GaSb, Na substitutional on Ga (Na(Ga)), q = -2, Na relaxed into a vacancy–Na_i-like complex, phonon–electron scattering omitted, n_def = 1 × 10^20 cm^-3 by r²SCAN + T-matrix and Boltzmann transport (remark: this method missed its lab check on dopants that give free carriers) => mode-averaged phonon scattering rate at 0.5 THz due solely to defect-induced mass disorder 0.0083 ns⁻¹, mode-averaged phonon scattering rate at 1 THz due solely to defect-induced mass disorder 0.17 ns⁻¹, mode-averaged phonon scattering rate at 1.5 THz due solely to defect-induced mass disorder 2.2 ns⁻¹, mode-averaged phonon scattering rate at 2 THz due solely to defect-induced mass disorder 11 ns⁻¹, mode-averaged phonon scattering rate at 3 THz due solely to defect-induced mass disorder 1.7 ns⁻¹
Ti2CN (space group I41/amd), vacancy-mediated migration of Nb, atomically ordered alloy, impurity substituting for titanium and paired with a vacant titanium site by RPBE on r²SCAN geometries (remark: the same calculation in r2SCAN missed its lab check) => activation energy of diffusion at a fixed vacancy concentration 4.29 eV
germanium diffusion along the CSL heterointerface of Rh(111) and O-terminated low-quartz SiO2(0001), 13:4 coincidence cell, rotation angle 13.9°, SiO2 strained by -1.5% and -1.5% by DFT-PBEsol (remark: the same calculation in r2SCAN missed its lab check; an idealized interface) => energy of substitutional Ge relative to the lowest-energy Ge configuration there 0.00 eV, relative energy of the substitutional Ge–vacancy pair on Rh sites, referenced to the most stable Ge state there 0.20 eV
amorphous Al3O3N with one added W atom, averaged over the lowest-energy site in each cell by DD-PBE0 on r²SCAN geometries (remark: not checked against measurements; a learned potential made the glass) => ε(4+/3+) − Ev 2.58 eV, ε(3+/+) − Ev 3.72 eV, ε(+/0) − Ev 4.20 eV
fluorinated monoclinic HfO2(-111), with 18.3 F per nm², one impact of a neutral 25 eV Ar atom, incident at 55° from the normal, on a line that passes 1.85 Å from F 1.2 Å above the top and 0.91 Å from F 0.9 Å above the top, slab at 0 K, at the moment of the greatest force on the projectile by r²SCAN molecular dynamics (remark: one trajectory, not a mean) => projectile force F_proj 16.5 eV/Å, d(projectile–nearest F) 1.73 Å, projectile position along the inward surface normal, with the highest host atom as zero -2.23 Å
MgF2 (space group P42/mnm), rutile-type, pulled along [001] with all other stress components at zero by DFT-PBEsol (remark: not checked against measurements; in r2SCAN an instability sets in before the peak) => engineering strain at the peak of the tensile stress–strain curve 32.5 %
atomic F adsorbed on Al-terminated D023-ZrAl3(110) by optB88-vdW//rev-vdW-DF2 (remark: the same calculation in rev-vdW-DF2 missed its lab check) => adsorption energy E_ads (negative = bound) -5.78 eV, E_f (vs. HF(g), H2(g)) -1.98 eV
AlAs, Al vacancy defect (Vac(Al)), total magnetic moment 2 μB for q = +1 and 3 μB for q = 0, metastable configuration at q = +1 by DD-r²SCAN (remark: the same atoms are lower as another defect; may be a broken-symmetry spin state; the spin is unsure; such barriers missed their lab check, and real ones can be far lower) => classical barrier to hole trapping by the defect in charge state 0, from configuration-coordinate curves 0.00 eV, Marcus hole-capture barrier, q = 0 0.00 eV
Si–Si bond rupture on H₂O attack in aqueous medium (silicon represented by the cluster Si(SiH3)F2–SiH3), no further explicit solvent waters, etchant at 1 M, direct pathway, no adduct by PBE0-D3(BJ)/SMD//B3LYP-D4 (remark: this method missed its lab check) => Gibbs energy of activation at 25 °C taken as the largest increase from the reactants or any preceding minimum 137.9 kJ/mol, common logarithm of the transition-state theory (TST) rate per bond per second in pure water at 25 °C -11.4
amorphous In-Zn mixed oxide with a molar In-to-Zn ratio of 5:1, In atom (bonded to 4 O; 2.97 Å from the defect) at an O vacancy (charge +2; the missing O was bonded to 3 In; nearest metals In at 1.9 Å, In at 2.1 Å, In at 3.0 Å, In at 3.6 Å and In at 3.7 Å) by DFT-r2SCAN (remark: not checked against measurements; a learned potential made the glass; includes a lasting rearrangement of the glass; without the cell's charged background, about 0.2 eV higher per unit of positive charge; with the core hole its sign may differ) => initial-state chemical shift of the In 1s binding energy from its mean in the defect-free film -0.17 eV, In 1s binding energy shift in the initial-state approximation, relative to the same atom without the defect -0.02 eV
GaN, Be substitutional on Ga adjacent to the F interstitial (Be(Ga)–F(i)), lowest-energy configuration for each charge state by DD-r²SCAN (remark: not checked against measurements) => relaxation volume ΔV_rel of the -1 charge state, Fermi energy at the valence band edge 4.5 Å3, trace of the relaxation volume tensor for q = -1, EF at the CBM -1.6 Å3, ∂E^f/∂ε_biax, (001) plane, tensile ε > 0, q = -1, EF = VBM 122 meV/%, strain sensitivity of the defect formation energy under [100] uniaxial tensile stress, signed minimum over orientations (q = -1, Fermi level at VBM) 29 meV/%, upper limit over orientations of the formation energy vs. tensile strain slope, uniaxial stress along [100], charge -1, Fermi energy at the valence band edge 47 meV/%
Mo3Al (space group Pm-3n), He interstitial (He(i)), preferred site, He(g) reference state by PBEsol on rescaled r²SCAN geometries (remark: not checked against measurements) => dissolution energy neglecting zero-point vibrations 4.84 eV, solution energy including r2SCAN zero-point energy 4.93 eV
AlN, Zr substitutional on Al adjacent to a N vacancy defect (Zr(Al)–Vac(N)), 0 charge state, spin-1, near-Cs symmetry by DD-PBE0 on HSE06 geometries => summed spin population Σρ(Al) 0.75 electrons, summed spin population Σρ(N) 0.46 electrons, summed spin population Σρ(Zr) 0.79 electrons
hexagonal La2O3(0001) hydroxylated to 10.0 OH groups/nm², O atom (in CHO2; bonded to C, and to La of the surface; accepting 3 H bonds from O) of reacted HCOOH (split into CHO2 (on La) and H (on O)), areal coverage of 0.83 per square nanometer by HSE06 ΔSCF on r²SCAN+rVV10 geometries (remark: not checked against measurements; one of several forms of this termination; the surface is metastable, as it has a lower form; other products may be lower; a little less sure, as it converged slowly) => O 1s binding energy minus that of O bonded to C in gaseous HCOOH -3.79 eV
amorphous InGaZnO_x (In/Ga/Zn molar ratio 1/4/1), In atom (with a share of the trapped electrons; neighbours O at 2.12, 2.14 and 2.15 Å; nearest metal Ga at 2.72 Å; 3.57 Å from the defect) at interstitial H (charge -1; as a hydroxyl; nearest metals Ga at 2.5 Å, Ga at 2.5 Å, Ga at 2.7 Å, Ga at 2.9 Å and Zn at 2.9 Å) by r²SCAN ΔSCF (remark: not checked against measurements; a learned potential made the glass; metals trap two of the electrons, and in HSE06 such forms are almost never as stable as charge +1; includes a lasting rearrangement of the glass; without the cell's charged background, about 0.2 eV higher per unit of positive charge) => In 3d XPS binding energy shift vs. the mean over In atoms in the defect-free film -0.87 eV
tetragonal SrTiO3 (space group I4/mcm), Re on Ti's site, charge +2, spin 1/2, about C1 symmetry, nucleus: Sr with 12 O at 2.64 to 2.94 Å, 3.43 Å from the atom with the most spin by DFT-HSE06 (remark: some of the distortion may be the host's own; the isotropic part lacks core polarization) => a_iso(⁸⁷Sr) -0.51 MHz, axial hyperfine constant b(⁸⁷Sr) (with A∥ = a + 2b) -0.13 MHz
formation of Al(Cp)* and N(CH3)2* from Al(N(CH3)2)(Cp)* over the mixed Al/Ir-terminated (110) facet of IrAl by harmonic transition-state theory on optB88-vdW//rev-vdW-DF2 (remark: the same calculation in rev-vdW-DF2 missed its lab check on barriers; an adsorbate's ring lies on the surface, and has nearly left its metal; the barrier may be far too high, as the path may not begin at the reactant's lowest pose) => 200 °C forward rate constant, log10(k/s⁻¹) 3.3, 300 °C forward rate constant, log10(k/s⁻¹) 5.1, 400 °C forward rate constant, log10(k/s⁻¹) 6.4
compacted SiO2 glass, reaction Si-O + HCl → Si-Cl + H-O of one molecule with one Si-O bond, lowest value found among bonds of this type by r²SCAN on r²SCAN+rVV10 geometries (remark: the same calculation in r2SCAN+rVV10 missed its lab check on reaction energies; the glass is a bond-switching model) => net reaction energy E_rxn (reference: molecule in vacuum and empty glass matrix, negative values favorable) 0.01 eV
IrSi (space group Pnma), He migration by the interstitial mechanism, on the way He takes a site of Si and pushes that atom out, in the fastest direction, along [010], under 1 bar of He, as if the solution stayed dilute and no compound formed by PBEsol + harmonic transition-state theory on rescaled r²SCAN geometries and vibrations (remark: not checked against measurements; the barrier within one plane is at rougher settings; one hop wasn't confirmed by a DFT saddle, so a barrier may be higher) => log₁₀ of the permeability Φ (atoms m⁻¹ s⁻¹) at 100 °C -42.6, log₁₀ of the permeability Φ (atoms m⁻¹ s⁻¹) at 400 °C -16.5, log₁₀ of the permeability Φ (atoms m⁻¹ s⁻¹) at 800 °C -4.3
hydrated F⁻ and NH4⁺ cleaving the Ge-Ge bond of GeH(GeH3)(OH)-GeH3, a cluster model of Ge, 3 extra explicit H2O, [preassociated etchant] = 1 M, direct route, no adduct by ωB97M-V/SMD//B3LYP-D4 (remark: this method missed its lab check; no saddle was found, so a constrained structure stands in for it) => electronic energy of the second transition state (formation of the Ge–O bond) with respect to the isolated reactants 63.1 kJ/mol
wurtzite CdSe (P6₃mc) in which 1.39% of the Cd sites hold In, a dopant density of 2.4×10²⁰ cm⁻³, periodically arranged neutral impurities, cell dimensions from r2SCAN+rVV10 for the undoped crystal, no spin-orbit interaction by LAK on r²SCAN geometries (remark: the same calculation in HSE06 missed its lab check) => optical effective mass along the c axis (undoped host, rigid bands, same electron concentration) 0.252 mₑ, optical mass tensor component normal to c for undoped host bands rigidly filled to the same electron density 0.278 mₑ
gaseous ScCl3(SMe2), name: trichloro(dimethyl sulfide)scandium by G0W0@ωB97X-D3(BJ)//ωB97X-D3(BJ) (remark: not checked against measurements) => vertical ionization energy from occupied level 13 (counted from the HOMO, degenerate levels as one) 23.8 eV, vertical ionization energy from occupied level 14 (counted from the HOMO, degenerate levels as one) 24.1 eV, vertical ionization energy from occupied level 15 (counted from the HOMO, degenerate levels as one) 26.5 eV, vertical ionization energy from occupied level 16 (counted from the HOMO, degenerate levels as one) 39.6 eV
ZrCl4 adsorbed on bare GaP(110), coverage 0.80 per nm², intact by HSE06-D3//r²SCAN+rVV10 (remark: the same calculation in r2SCAN+rVV10 missed its lab check) => adsorption energy (negative if bound) -1.85 eV
Ti substituting for Al at the coincidence interface of RuAl(110) with Ti-terminated TiN(111), 1 solute per 1.64 nm², 13:21 surface unit cell match, twist angle 11.3°, TiN strain 1.7% and -1.2% by DFT-r2SCAN (remark: not checked against measurements; an idealized interface, with no sites tried inside the TiN) => E_seg at the most stable segregation site, relative to a substitutional site in bulk RuAl (negative if bound) 0.03 eV
bare Ti(0001), ordered monolayer of the amine C4H11N (R-NH2 → RNH2*, R = butyl), 3.85 molecules per nm², 2 per cell by optB88-vdW on rev-vdW-DF2 geometries (remark: not checked against measurements; r2SCAN+rVV10's magnetism here may be an artefact; without spin, though the layer may be magnetic) => monolayer formation energy per molecule from the uncoated substrate and the vapor (negative values favorable) -1.53 eV
4H-SiC, Ru substitutional on Si (Ru(Si)), 4H polytype, charge +1, spin 1/2, on the hexagonal site of Si, about C1 symmetry, nucleus: Si with 4 C at 1.87 to 1.90 Å, 3.11 Å from the atom with the most spin by DFT-HSE06 (remark: sensitive to the k-mesh) => net unpaired spin inside the atomic Voronoi polyhedron 0.010 electrons, s-orbital spin population in the atom's PAW sphere 0.002 electrons, site-projected net spin of p character (PAW sphere) 0.006 electrons, d contribution to the site's PAW-sphere spin magnetisation 0.001 electrons
aqueous reaction in which ClO⁻ oxidizes the silicon–silicon bond of SiH2-Si on an edge of the hydrogen-capped ten-silicon cage representing the silicon (100) face, extra explicit H2O: 3, etchant: 1 mol/L, reaction type: multistep oxidation by ωB97M-V/C-PCM//B3LYP-D4 (remark: this method missed its lab check; only the oxidant's O transfer was searched, and its Cl transfer may be much faster) => Gibbs energy of activation at 25 °C taken as the largest increase from the reactants or any preceding minimum 58.3 kJ/mol, log10(k_Eyring/s⁻¹) per bond at 25 °C with 1 mol/L etchant 2.6
interstitial oxygen in amorphous indium gallium zinc oxide (In:Ga:Zn = 10:1:1), site whose q = 0 optimized structure is a peroxide, cation distances 2.23 and 2.25 Å (both In) for one O, 1.97 Å (Zn), 2.26 Å (In) and 2.41 Å (In) for the other by DFT-r2SCAN (remark: a learned potential made the glass; not checked against measurements, and a related check on crystals missed; one site in one model) => ε(0/2-) − Ev 0.68 eV
the intermediate in the aqueous cleavage of the Si-N bond of Si(NH2)3-NH2 (a cluster model of silicon nitride) by H3PO4, 6 further explicit waters, etchant at 1 mol/L, associative path; at this point: adduct by B3LYP-D4/C-PCM => silicon–nitrogen separation along the bond to the leaving group 1.932 Å, silicon–oxygen distance in the new bond 1.676 Å, angle between the newly formed bond and the leaving-group bond 88 deg
AlSb (space group F-43m), Cu_Al substitutional defect at a 30° Shockley partial with Al core, Burgers vector 1/6⟨112⟩, line along ⟨110⟩, glide plane (111), core structure: glide set, with its core atoms paired along the line, one defect per 17.5 Å of line by HSE06 on r²SCAN geometries (remark: not checked against measurements) => Fermi level above the bulk VBM at which the defect in the bulk changes between charge states -1 and -2 0.56 eV
bixbyite In2O3 (space group Ia-3), N on O's site next to interstitial H, net spin 1 μB at charge +3 and 0 μB at charge +2, in a metastable form at charge +2 by HISS (remark: it has rearranged away from the named sites; one charge is never the lowest (negative U); the pair isn't bound at some charges; the carrier changes its orbital on the way; the host also self-traps holes; such barriers missed their lab check, and real ones can be far lower) => Marcus hole-capture barrier, q = +2 0.02 eV
aqueous cleavage of the Si-O bond of Si(OH)2-O in the ring Si(OH)2O(SiH2O)4 (a cluster model of SiO2) by HF with H3PO4, associative reaction path, 1 M etchant as a preformed complex, 3 added explicit waters by ωB97M-V/SMD//B3LYP-D4 (remark: this method missed its lab check) => Gibbs free energy of the reactant complex relative to the separated reactants at 25 °C 9.9 kJ/mol, first transition-state free energy with respect to infinitely separated reactants (silicon–fluorine bond formation and hydrogen transfer, 25 °C) 44.4 kJ/mol, ΔG for forming the first intermediate, an adduct, from the separate reactants at 25 °C 28.8 kJ/mol, ΔG(IM2) relative to isolated reactants (adduct, T = 25 °C) 28.7 kJ/mol, G(TS3, Si-O breaking) − ΣG(isolated reactants) at 25 °C 31.7 kJ/mol, relative free energy of the product complex (PC) at 25 °C, with the sum of the isolated reactants set to zero 10.6 kJ/mol